Crystal  System  Functional  Remark  Result
Si(100)-2×1 with the dangling bond of every dimer atom saturated by one F  etch step (*Si)2(*SiF)Si• + CH2F2(g) → (*Si)2(*SiF)SiF + CH2F(g) (the dangling bond taking F from CH2F2), A_cell = 1.18 nm²  rev-vdW-DF2//r²SCAN+rVV10  r2SCAN+rVV10 missed its lab check on barriers; semilocal DFT tends to lower or remove radicals' barriers  barrier height ΔE‡ above the adsorbed pre-reaction complex 0.70 eV; saddle-point energy relative to the separated-reactant asymptote 0.31 eV; energy barrier for the back reaction from the adsorbed product complex 1.02 eV; overall activation energy (maximum energy rise from any state to any later state, desorption included) 0.70 eV
(0001) surface of fluorinated α-Al₂O₃, 15.3 F atoms/nm²  ligand transfer F* + SiCl4 → Cl* + SiFCl3, which hands Cl to a top Al atom (originally bonded to 3 O and 3 F), 1.37 nm² slab cell  RPBE//r²SCAN+rVV10  r2SCAN+rVV10 missed its lab check on barriers; a higher saddle may lie on the way; a surface atom is also pulled from its site  barrier height measured from the adsorbed state 2.52 eV; saddle-point energy relative to the separated reactants 2.71 eV; energy barrier of the back reaction from the adsorbed products 0.87 eV; overall energy barrier, desorption included (largest energy rise from any state to any later state) 2.71 eV
amorphous SiO2 with 4.1 OH per nm², carrying the product of Ru(chd)(CO)3 → Ru(chd)(CO)2* + CO  reaction Ru(chd)(CO)2* + H2 → RuH(CO)2(chd·H)*, in-plane cell area 1.45 nm²  optB88-vdW//r²SCAN+rVV10  not checked against measurements; one patch of a glass that a learned potential made; the precursor's own reaction is doubtful; the slab has a lower form  barrier height measured from the adsorbed state 1.41 eV; ΔE‡ relative to the separated reactants 1.37 eV; energy change of reaction from isolated reactants to adsorbed products -0.11 eV
β-Si3N4(0001) with 6.0 NH2 and 6.0 NH per nm²  reaction N-SiH2I* + N → N-SiHI* + NH (hydrogen abstraction by a radical; following N-H* + SiH2I2 → N-SiH2I* + HI; the grafted Si is bonded to one NH of the surface), 1.50 nm² cell  rev-vdW-DF2//r²SCAN+rVV10  not checked against measurements  intrinsic activation energy (adsorbed state to transition state) 0.21 eV; saddle-point energy relative to the reactant asymptote 0.08 eV; back-reaction barrier from the surface-bound products 0.22 eV; overall activation energy (maximum energy increase from any state to any later state, including desorption) 0.22 eV
amorphous HfO₂ surface bearing 6.7 OH groups per nm²  reaction O-H* + MoO2Cl2 → O-MoO2Cl* + HCl, in-plane cell area 1.19 nm²  r²SCAN+rVV10  this method missed its lab check on barriers; a lower path may exist; one patch of a glass that a learned potential made  barrier height measured from the adsorbed state 0.81 eV; ΔE‡ relative to the separated reactants -1.11 eV
otherwise H-terminated Si(001)-(2×1)  reaction SiH3Cl(g) → SiH3* + Cl* (dissociative adsorption) at neighbouring atoms of two dimers in one row (bare Ge and bare Ge), in-plane supercell area 2.36 nm²  rev-vdW-DF2//r²SCAN+rVV10  r2SCAN+rVV10 missed its lab check on barriers  ΔE‡ (from the adsorbed state) 0.11 eV; ΔETS with reactants at infinite separation as reference -0.42 eV; activation energy for the back reaction 1.42 eV; overall reaction barrier, maximum energy rise from any state to a subsequent state 0.11 eV